DFT results

Cs2Nd2(SeO3)(TeO3)I4 (Pm, No. 6), temperature: 300 by DFT-r2SCAN => κ_L along the highest-κ direction at 300 K (r2SCAN, BTE) 0.46 W m-1 K-1, isotope-pure κ_ph at T = 300 K, averaged over directions (BTE, r2SCAN) 0.37 W m-1 K-1, r2SCAN BTE 4ph share of heat-carrying phonon scattering at T = 300 K 29.0 %, mean free path above which phonons carry half of the heat at 300 K (Boltzmann transport, r²SCAN) 1.8 nm, r2SCAN-BTE κ_l ∥ a at 300 K 0.46 W m-1 K-1, lattice contribution to the thermal conductivity along b at 300 K (Boltzmann transport, r2SCAN meta-GGA) 0.43 W m-1 K-1
BaNd2BeO5 (I4/mcm, No. 140), temperature: 300 by DFT-r2SCAN => κ_L along the highest-κ direction at 300 K (r2SCAN, BTE) 6.00 W m-1 K-1, isotope-pure κ_ph at T = 300 K, averaged over directions (BTE, r2SCAN) 5.50 W m-1 K-1, r2SCAN BTE 4ph share of heat-carrying phonon scattering at T = 300 K 6.3 %, mean free path above which phonons carry half of the heat at 300 K (Boltzmann transport, r²SCAN) 34.4 nm, r2SCAN-BTE κ_l ∥ a at 300 K 5.18 W m-1 K-1, lattice contribution to the thermal conductivity along b at 300 K (Boltzmann transport, r2SCAN meta-GGA) 5.18 W m-1 K-1
zinc-blende AlSb by r²SCAN+rVV10 => κ_L along the highest-κ direction at 300 K (r2SCAN, BTE) 56.30 W m-1 K-1
KBaBiUO7 (Imma), temperature: 300 by DFT-r2SCAN => κ_L along the highest-κ direction at 300 K (r2SCAN, BTE) 2.11 W m-1 K-1, isotope-pure κ_ph at T = 300 K, averaged over directions (BTE, r2SCAN) 1.88 W m-1 K-1, r2SCAN BTE 4ph share of heat-carrying phonon scattering at T = 300 K 16.6 %, mean free path above which phonons carry half of the heat at 300 K (Boltzmann transport, r²SCAN) 19.2 nm, r2SCAN-BTE κ_l ∥ a at 300 K 1.91 W m-1 K-1, lattice contribution to the thermal conductivity along b at 300 K (Boltzmann transport, r2SCAN meta-GGA) 2.11 W m-1 K-1
TiGe2O6 (P42/mnm, No. 136), temperature: 300, grain: 20 by DFT-r2SCAN => κ_L along the highest-κ direction at 300 K (r2SCAN, BTE) 20.27 W m-1 K-1, isotope-pure κ_ph at T = 300 K, averaged over directions (BTE, r2SCAN) 17.79 W m-1 K-1, r2SCAN BTE 4ph share of heat-carrying phonon scattering at T = 300 K 4.2 %, mean free path above which phonons carry half of the heat at 300 K (Boltzmann transport, r²SCAN) 47.1 nm, r2SCAN-BTE κ_l ∥ a at 300 K 15.92 W m-1 K-1, lattice contribution to the thermal conductivity along b at 300 K (Boltzmann transport, r2SCAN meta-GGA) 15.92 W m-1 K-1
CaMo2O4 (P-1, No. 2), temperature: 300 by DFT-r2SCAN => κ_L along the highest-κ direction at 300 K (r2SCAN, BTE) 25.19 W m-1 K-1, isotope-pure κ_ph at T = 300 K, averaged over directions (BTE, r2SCAN) 21.83 W m-1 K-1, r2SCAN BTE 4ph share of heat-carrying phonon scattering at T = 300 K 2.0 %, mean free path above which phonons carry half of the heat at 300 K (Boltzmann transport, r²SCAN) 93.1 nm, r2SCAN-BTE κ_l ∥ a at 300 K 24.51 W m-1 K-1, lattice contribution to the thermal conductivity along b at 300 K (Boltzmann transport, r2SCAN meta-GGA) 24.97 W m-1 K-1
ScBr3 (P63/mcm, No. 193), temperature: 300 by r²SCAN+rVV10 => κ_L along the highest-κ direction at 300 K (r2SCAN, BTE) 7.80 W m-1 K-1, isotope-pure κ_ph at T = 300 K, averaged over directions (BTE, r2SCAN) 2.92 W m-1 K-1, r2SCAN BTE 4ph share of heat-carrying phonon scattering at T = 300 K 28.1 %, mean free path above which phonons carry half of the heat at 300 K (Boltzmann transport, r²SCAN) 24.9 nm, r2SCAN-BTE κ_l ∥ a at 300 K 0.45 W m-1 K-1, lattice contribution to the thermal conductivity along b at 300 K (Boltzmann transport, r2SCAN meta-GGA) 0.45 W m-1 K-1
Mg3VS4 (Pm-3m), temperature: 300, grain: 20 by r²SCAN+rVV10 (remark: without scattering by spins) => κ_L along the highest-κ direction at 300 K (r2SCAN, BTE) 22.93 W m-1 K-1, isotope-pure κ_ph at T = 300 K, averaged over directions (BTE, r2SCAN) 23.71 W m-1 K-1, r2SCAN-BTE κ_l ∥ a at 300 K 22.93 W m-1 K-1, lattice contribution to the thermal conductivity along b at 300 K (Boltzmann transport, r2SCAN meta-GGA) 22.93 W m-1 K-1, c-axis κ_lat at 300 K from first-principles Boltzmann transport (r²SCAN) 22.93 W m-1 K-1
Na2InAlSn4 (P21, No. 4), temperature: 300 by DFT-r2SCAN => κ_L along the highest-κ direction at 300 K (r2SCAN, BTE) 1.14 W m-1 K-1, isotope-pure κ_ph at T = 300 K, averaged over directions (BTE, r2SCAN) 1.02 W m-1 K-1, r2SCAN BTE 4ph share of heat-carrying phonon scattering at T = 300 K 10.1 %, mean free path above which phonons carry half of the heat at 300 K (Boltzmann transport, r²SCAN) 41.7 nm, r2SCAN-BTE κ_l ∥ a at 300 K 1.01 W m-1 K-1, lattice contribution to the thermal conductivity along b at 300 K (Boltzmann transport, r2SCAN meta-GGA) 0.91 W m-1 K-1
Ba3Sc2F12 (P4/mbm, No. 127) by DFT-r2SCAN => κ_L along the highest-κ direction at 300 K (r2SCAN, BTE) 2.05 W m-1 K-1
Lu2Ti2O7 (C2/m, No. 12), temperature: 300 by DFT-r2SCAN => κ_L along the highest-κ direction at 300 K (r2SCAN, BTE) 6.23 W m-1 K-1, isotope-pure κ_ph at T = 300 K, averaged over directions (BTE, r2SCAN) 5.82 W m-1 K-1, r2SCAN BTE 4ph share of heat-carrying phonon scattering at T = 300 K 9.7 %, mean free path above which phonons carry half of the heat at 300 K (Boltzmann transport, r²SCAN) 44.9 nm, r2SCAN-BTE κ_l ∥ a at 300 K 5.93 W m-1 K-1, lattice contribution to the thermal conductivity along b at 300 K (Boltzmann transport, r2SCAN meta-GGA) 5.60 W m-1 K-1
Bi2OSe2 (P4/nmm, No. 129), temperature: 300 by r²SCAN+rVV10 => κ_L along the highest-κ direction at 300 K (r2SCAN, BTE) 2.48 W m-1 K-1, isotope-pure κ_ph at T = 300 K, averaged over directions (BTE, r2SCAN) 1.77 W m-1 K-1, r2SCAN BTE 4ph share of heat-carrying phonon scattering at T = 300 K 14.5 %, mean free path above which phonons carry half of the heat at 300 K (Boltzmann transport, r²SCAN) 5.1 nm
Na2Co2GeO6 (C2/m, No. 12), temperature: 300 by DFT-r2SCAN => κ_L along the highest-κ direction at 300 K (r2SCAN, BTE) 20.24 W m-1 K-1, isotope-pure κ_ph at T = 300 K, averaged over directions (BTE, r2SCAN) 14.57 W m-1 K-1, r2SCAN BTE 4ph share of heat-carrying phonon scattering at T = 300 K 8.4 %, mean free path above which phonons carry half of the heat at 300 K (Boltzmann transport, r²SCAN) 27.1 nm, r2SCAN-BTE κ_l ∥ a at 300 K 20.24 W m-1 K-1, lattice contribution to the thermal conductivity along b at 300 K (Boltzmann transport, r2SCAN meta-GGA) 18.24 W m-1 K-1
Na7BiMg2HgTeO12 (C2, No. 5) by DFT-r2SCAN => κ_L along the highest-κ direction at 300 K (r2SCAN, BTE) 2.73 W m-1 K-1
KMgAlAs2 (P21/c, No. 14) by DFT-r2SCAN => κ_L along the highest-κ direction at 300 K (r2SCAN, BTE) 5.46 W m-1 K-1
ordered MoSe1.5S0.5 (P-6m2, No. 187), temperature: 300 by r²SCAN+rVV10 => κ_L along the highest-κ direction at 300 K (r2SCAN, BTE) 57.58 W m-1 K-1, isotope-pure κ_ph at T = 300 K, averaged over directions (BTE, r2SCAN) 43.68 W m-1 K-1, r2SCAN BTE 4ph share of heat-carrying phonon scattering at T = 300 K 1.5 %, mean free path above which phonons carry half of the heat at 300 K (Boltzmann transport, r²SCAN) 139.9 nm, r2SCAN-BTE κ_l ∥ a at 300 K 57.58 W m-1 K-1, lattice contribution to the thermal conductivity along b at 300 K (Boltzmann transport, r2SCAN meta-GGA) 57.58 W m-1 K-1
Pb4Sn2SbAsO13 (C2, No. 5), temperature: 300 by DFT-r2SCAN => κ_L along the highest-κ direction at 300 K (r2SCAN, BTE) 1.47 W m-1 K-1, isotope-pure κ_ph at T = 300 K, averaged over directions (BTE, r2SCAN) 1.33 W m-1 K-1, r2SCAN BTE 4ph share of heat-carrying phonon scattering at T = 300 K 19.8 %, mean free path above which phonons carry half of the heat at 300 K (Boltzmann transport, r²SCAN) 2.6 nm, r2SCAN-BTE κ_l ∥ a at 300 K 1.35 W m-1 K-1, lattice contribution to the thermal conductivity along b at 300 K (Boltzmann transport, r2SCAN meta-GGA) 1.23 W m-1 K-1
luzonite-type In3GaAs4 (P-43m) by r²SCAN+rVV10 => κ_L along the highest-κ direction at 300 K (r2SCAN, BTE) 18.07 W m-1 K-1
Zn2Si2SbAs3 (C2, No. 5) by DFT-r2SCAN => κ_L along the highest-κ direction at 300 K (r2SCAN, BTE) 17.41 W m-1 K-1
ZnBe31O32 (P3m1), temperature: 300 by DFT-r2SCAN => κ_L along the highest-κ direction at 300 K (r2SCAN, BTE) 153.53 W m-1 K-1, isotope-pure κ_ph at T = 300 K, averaged over directions (BTE, r2SCAN) 93.76 W m-1 K-1, r2SCAN BTE 4ph share of heat-carrying phonon scattering at T = 300 K 4.3 %, mean free path above which phonons carry half of the heat at 300 K (Boltzmann transport, r²SCAN) 58.9 nm, r2SCAN-BTE κ_l ∥ a at 300 K 60.36 W m-1 K-1, lattice contribution to the thermal conductivity along b at 300 K (Boltzmann transport, r2SCAN meta-GGA) 60.36 W m-1 K-1
2H-CuScO2, temperature: 300 by DFT-r2SCAN => κ_L along the highest-κ direction at 300 K (r2SCAN, BTE) 33.40 W m-1 K-1, isotope-pure κ_ph at T = 300 K, averaged over directions (BTE, r2SCAN) 25.42 W m-1 K-1, r2SCAN BTE 4ph share of heat-carrying phonon scattering at T = 300 K 12.2 %, mean free path above which phonons carry half of the heat at 300 K (Boltzmann transport, r²SCAN) 107.1 nm, r2SCAN-BTE κ_l ∥ a at 300 K 20.37 W m-1 K-1, lattice contribution to the thermal conductivity along b at 300 K (Boltzmann transport, r2SCAN meta-GGA) 20.37 W m-1 K-1
Al4Si3O12 (I-42d, No. 122), temperature: 300 by DFT-r2SCAN => κ_L along the highest-κ direction at 300 K (r2SCAN, BTE) 24.18 W m-1 K-1, isotope-pure κ_ph at T = 300 K, averaged over directions (BTE, r2SCAN) 21.64 W m-1 K-1, r2SCAN BTE 4ph share of heat-carrying phonon scattering at T = 300 K 1.5 %, mean free path above which phonons carry half of the heat at 300 K (Boltzmann transport, r²SCAN) 89.3 nm, r2SCAN-BTE κ_l ∥ a at 300 K 24.18 W m-1 K-1, lattice contribution to the thermal conductivity along b at 300 K (Boltzmann transport, r2SCAN meta-GGA) 24.18 W m-1 K-1
Cu2ZnTiTe4 (P-42m), temperature: 300 by DFT-r2SCAN => κ_L along the highest-κ direction at 300 K (r2SCAN, BTE) 5.05 W m-1 K-1, isotope-pure κ_ph at T = 300 K, averaged over directions (BTE, r2SCAN) 5.16 W m-1 K-1, r2SCAN BTE 4ph share of heat-carrying phonon scattering at T = 300 K 11.5 %, mean free path above which phonons carry half of the heat at 300 K (Boltzmann transport, r²SCAN) 88.5 nm, r2SCAN-BTE κ_l ∥ a at 300 K 5.05 W m-1 K-1, lattice contribution to the thermal conductivity along b at 300 K (Boltzmann transport, r2SCAN meta-GGA) 5.05 W m-1 K-1
KMgAs (P4/nmm, No. 129), temperature: 300 by DFT-r2SCAN => κ_L along the highest-κ direction at 300 K (r2SCAN, BTE) 5.86 W m-1 K-1, isotope-pure κ_ph at T = 300 K, averaged over directions (BTE, r2SCAN) 4.62 W m-1 K-1, r2SCAN BTE 4ph share of heat-carrying phonon scattering at T = 300 K 12.3 %, mean free path above which phonons carry half of the heat at 300 K (Boltzmann transport, r²SCAN) 22.4 nm, r2SCAN-BTE κ_l ∥ a at 300 K 5.86 W m-1 K-1, lattice contribution to the thermal conductivity along b at 300 K (Boltzmann transport, r2SCAN meta-GGA) 5.86 W m-1 K-1